Calculated properties

Crystal	Symmetry	Case	Functional	Cell volume per atom [Å³/atom]
zirconium trisulfide (ZrS₃)	P2₁/m	(001) biaxial strain, ε = -2.4%	r²SCAN+D3(BJ)	20.1